Simulation summary

SnPbGe4 (space group Cm, No. 8) was studied in DFT-PBEsol, where its density equals 6.231 g/cm³, its mean distance to the nearest neighbour equals 2.547 Å, its mean distance from Sn to its 4 nearest neighbours equals 2.761 Å and its mean distance from Pb to its 4 nearest neighbours equals 2.800 Å. Ti3Te4 (space group R-3m) was studied in DFT (LDA), where its density of states within about 0.2 eV of the Fermi level equals 1.447 states/eV per atom, its spin polarisation near the Fermi level equals 43.84 % and its largest spin moment on one atom equals 0.670 μB. Within PET-OMat-S (machine-learned potential), TiRu2RhAl2 (space group Cmmm) is found to have a volume of 13.9 Å³ per atom. Within DFT-r2SCAN, PtNi2Al (space group I-4m2, No. 119) is found to have a lowest optical phonon at the zone centre (negative if imaginary) of -223.4 cm⁻¹. Within rev-vdW-DF2, In4Al2NSb5 (space group Pm, No. 6) is found to have a density of states within about 0.4 eV of the Fermi level of 0.196 states/eV per atom. Ca2Mg4Te5S (space group C2/m, No. 12) was studied in DFT-r2SCAN, where its hole mass (harmonic mean over directions) equals 0.383 m_e, its shear modulus (Hill average) equals 28.45 GPa, its Young's modulus (Hill average) equals 71.36 GPa, its highest zone-centre vibration of the computed cell equals 289.3 cm⁻¹, its energy of mixing from CaMg2S3 and CaMg2Te3 in the P-3m1 structure equals 54.18 meV/atom and its Poisson's ratio (Hill average) equals 0.254. Within DFT-HSE06, Sc2PtAg (space group P4/mmm, No. 123) (lattice fixed to that of Sc2NiAg) is found to have a density of states within about 0.2 eV of the Fermi level of 0.496 states/eV per atom and a mean Fermi velocity of 6.815 10⁵ m/s. Within DFT-PBEsol, Ta2PtGa3 (space group R-3m, No. 166) is found to have a density of states within about 0.2 eV of the Fermi level of 0.390 states/eV per atom, a shear modulus (Hill average) of 94.93 GPa, a Young's modulus (Hill average) of 245.6 GPa, an elastic constant C11 of 303.4 GPa, an elastic constant C12 of 128.8 GPa and an elastic constant C13 of 138.0 GPa. Ba2AgCuTe2F2 (space group P-4m2, No. 115) (at 3 gigapascals) was studied in DFT (LDA), where its calculated smallest direct gap equals 1.103 eV. Within DFT-PBEsol, ZnInGaTe4 (space group I-4) is found to have an energy of formation of -0.32 eV per atom. Ge2Pb7C (space group R3m, No. 160) was studied in r2SCAN+rVV10, where its density of states within about 0.2 eV of the Fermi level equals 0.244 states/eV per atom. Within DFT-PBEsol, BaMgAsH (space group P3m1, No. 156) (remark: doubtful: two programs disagree under PBEsol) is found to have a birefringence (extraordinary less ordinary index) of -0.098.